Computed values

Crystal & Symmetry & System & Theory & Remark & Substitution energy [eV] \\
\hline
Co₂Ir₂TiZn₂Zr & P-4m2 & Na_Zr defect, on 1 of 4 sublattice sites & r2SCAN+SOC & doubtful: it includes the strain energy of another functional's geometry & 4.15 \\
WSTe & F-43m & Br substituting for S, 1 in 16 & r2SCAN meta-GGA & doubtful: the cells may differ in a second way, such as a distortion that only some of them made, so their differences needn't come from the stated change & 0.90 \\
As₆Mg₄Rh₇ & Im-3m & Mn_Mg defect, on 1 of 8 sublattice sites & HSE06 hybrid DFT & - & 0.51 \\
C₂SiZr & P3m1 & In_Zr defect, on 1 of 9 sublattice sites & HSE06 hybrid DFT & doubtful: it includes the strain energy of another functional's geometry & 3.49 \\
AgGaHg₂S₄ & I-42m & Cd_Ag defect, on 1 of 4 sublattice sites & GGA-PBEsol & - & -0.24 \\
Cr₂O₈PbTl₂ & R-3m & Co_Cr defect, on 1 of 4 sublattice sites & GGA-PBEsol & - & 5.97 \\
Ba₂BiO₆Ta & R-3 & Sn_Ta defect, on 1 of 4 sublattice sites & r2SCAN+D3(BJ) & - & 5.93 \\
Pd₂Sn₃Y₃ & P31m & Pt_Pd defect, on 1 of 6 sublattice sites & r2SCAN meta-GGA & - & -0.64 \\
Ge₅Mo₂Ti₄ & C2/c & Pb_Ge defect (next to 2 Ge, 4 Mo and 5 Ti), on 1 of 20 sublattice sites & SevenNet-0 (machine-learned potential) & - & 2.06 \\
Ca2TiPd3Sb4 & C222 & Sn substituting for Sb (site 1 of 3), 1 in 12 & GGA-PBEsol & - & -0.22 \\
Hg₅Se₂Te₅Zn₂ & Cm & Cd_Hg defect (site 5 of 5), on 1 of 15 sublattice sites & MACE-MPA-0 (machine-learned potential) & - & -0.61 \\
tI32-BaGe₃ & - & Ca_Ba defect (12-fold site), on 1 of 8 sublattice sites & MACE-MPA-0 (machine-learned potential) & - & 0.23 \\